DFT results

crystal & symmetry & method & result \\
\hline
cubic Cl6GaRb2Sc & Fm-3m, No. 225 & HSE06 under pressure (with r²SCAN+rVV10's cells and pressures) & HSE06 band gap volume deformation potential 6.63 eV; volume deformation potential a_V of the smallest direct HSE06 gap 6.63 eV \\
tetragonal KLiO2Zn & I-4m2, No. 119 & HSE & E_f -1.55 eV per atom \\
monoclinic Br4KMo & P2/c, No. 13 & r²SCAN+rVV10 & E_f -1.10 eV per atom \\
Ba2LaPaO6 & P21/c & r²SCAN & calculated E_gap 3.76 eV \\
monoclinic Hf2O11Sr2Ta2 & P2_1/c, No. 14 & HSE & calculated lowest direct bandgap 5.42 eV; calculated energy gap including spin-orbit interaction 5.22 eV; signed distance to the hull of all other phases (positive above) 25 meV per atom \\
CsCl-type LuRh & - & GGA-PBE & E_f -0.93 eV per atom \\
orthorhombic Bi2K3La & Ibam, No. 72 & HSE & calculated E_gap 1.09 eV \\
cubic FeIr3 & Pm-3m, No. 221 & r²SCAN & signed distance to the hull of all other phases (positive above) 31 meV per atom; Fermi-level density of states 0.93 per eV per atom \\
cubic Al4MgSc & F-43m, No. 216 & r²SCAN & magnetic moment per atom 0.00 μB/atom \\
orthorhombic PtYZn2 & Cmcm, No. 63 & r²SCAN & E_f -0.78 eV per atom \\
trigonal Li2Se2Ti & P-3m1, No. 164 & r²SCAN & mass per unit volume 3.97 g cm⁻³; signed distance to the hull of all other phases (positive above) 97 meV per atom; cohesive energy (E_coh) 3.85 eV per atom \\
monoclinic La2Mn2NSi2 & C2/m, No. 12 & r²SCAN & magnetic moment per atom 0.00 μB/atom \\
K2MgSc2S5 & R3m & HSE & calculated lowest direct bandgap 3.14 eV \\
tetragonal AlBe2Pt5Sc2 & P4/mbm, No. 127 & PBEsol, quasi-harmonic to first order & mean linear thermal expansivity at 300 K calculated with the PBEsol functional 8.7 10⁻⁶/K; mean linear CTE (300–1000 K, PBEsol) 9.5 10⁻⁶/K; Grüneisen γ (PBEsol, 300 K) 1.89 \\
tetragonal Cl5Cs3I2Sn2 & I4/mmm, No. 139 & HSE & calculated lowest direct bandgap 1.90 eV; mass per unit volume 3.69 g cm⁻³; signed distance to the hull of all other phases (positive above) 10 meV per atom \\
hexagonal BeF6NaY & P-6, No. 174 & r²SCAN & mass per unit volume 3.57 g cm⁻³; signed distance to the hull of all other phases (positive above) 114 meV per atom; cohesive energy (E_coh) 5.32 eV per atom \\
orthorhombic Al2CuLi & Cmcm, No. 63 & GGA-PBE & E_f -0.20 eV per atom \\
orthorhombic IrMo2 & Cmcm, No. 63 & r²SCAN+rVV10 & calculated E_gap 0.00 eV \\
Li7ONS & I4mm & HSE & calculated E_gap 3.18 eV \\
tetragonal B2CdF8 & I4/m, No. 87 & r²SCAN0 & calculated lowest direct bandgap 9.73 eV; mass per unit volume 3.25 g cm⁻³; signed distance to the hull of all other phases (positive above) -55 meV per atom \\
orthorhombic AlBaZn & Pnma, No. 62 & LDA & magnetic moment per atom 0.00 μB/atom \\
tetragonal AgCs2MnS4 & I-4, No. 82 & GGA-PBE & E_f -0.71 eV per atom \\
trigonal AgF6IrPb & P312, No. 149 & r²SCAN & magnetic moment per atom 0.00 μB/atom \\
trigonal F9K2Ni2 & P-3m1, No. 164 & r²SCAN+U & mass per unit volume 3.39 g cm⁻³; signed distance to the hull of all other phases (positive above) 112 meV per atom \\